Compound, Symmetry, Case, Theory, Result
tetragonal W2Ir3Zn, P4/mmm, "neutral W antisite on the Zn site (WZn), 24-atom cell", r2SCAN, DOS within ~0.4 eV of EF 0.371 states/eV per atom
trigonal PdAuNiSn2, P3m1, -, r2SCAN+SOC, DOS within ~0.4 eV of EF 0.354 states/eV per atom
monoclinic Pt4Ni4Ge5Si3, Cm, -, r2SCAN-L, DOS within ~0.4 eV of EF 0.325 states/eV per atom
orthorhombic Pt3B, P2221, "substitutional N impurity at the B site (NB), 1 in 8", HSE06, DOS within ~0.4 eV of EF 0.335 states/eV per atom
hexagonal Zr2Si, P-62m, -, r2SCAN, DOS within ~0.4 eV of EF 0.689 states/eV per atom; polycrystalline shear modulus in the Voigt-Reuss-Hill approximation 76.47 GPa; Hill-averaged Young's modulus 191.9 GPa; C11 234.2 GPa; C12 79.48 GPa; C13 90.17 GPa
C14 TaCo2, P63/mmc, "Hf substituting for Co (site 1 of 2), 1 in 24", HSE12s, DOS within ~0.4 eV of EF 0.446 states/eV per atom; spin polarization P close to the Fermi level 20.89 %; total spin moment ms of the cell 53.68 Bohr magnetons; maximum site-projected spin moment 2.457 Bohr magnetons
tetragonal Mn3N2, I4/mmm, "substitutional F impurity at the N site (FN), 1 in 16", r2SCAN, DOS within ~0.4 eV of EF 0.349 states/eV per atom; spin polarization P close to the Fermi level -0.29 %; total spin moment ms of the cell 0.110 Bohr magnetons; maximum site-projected spin moment 3.693 Bohr magnetons
B1 HfC, -, -, TPSS, DOS within ~0.4 eV of EF 0.150 states/eV per atom
rhombohedral Pt4CuSe8, R-3m, "neutral interstitial Pt (Pt_i), 26-atom cell", r2SCAN, DOS within ~0.4 eV of EF 0.232 states/eV per atom
Fe5Co6Si, Immm, -, r2SCAN+rVV10, DOS within ~0.4 eV of EF 0.395 states/eV per atom; spin polarization P close to the Fermi level -27.97 %; maximum site-projected spin moment 3.138 Bohr magnetons
cubic Ti3Sn, Pm-3m, "substitutional Pb impurity at the Sn site (PbSn), 1 in 8", PBEsol, DOS within ~0.4 eV of EF 1.470 states/eV per atom
rhombohedral ScTi2VO6, R3, -, PBEsol, DOS within ~0.4 eV of EF 0.466 states/eV per atom; spin polarization P close to the Fermi level -9.74 %; maximum site-projected spin moment 1.652 Bohr magnetons
WPtAl, I-4m2, -, r2SCAN, DOS within ~0.4 eV of EF 0.443 states/eV per atom
BaAgCuSb2, P4/nmm, "neutral Sb vacancy (4-fold site), 30-atom cell", r2SCAN, DOS within ~0.4 eV of EF 0.319 states/eV per atom
Ag3O, P-31m, -, r2SCAN+D4, DOS within ~0.4 eV of EF 0.169 states/eV per atom
tetragonal Rh2NiInB, P4/mmm, -, TM, DOS within ~0.4 eV of EF 0.396 states/eV per atom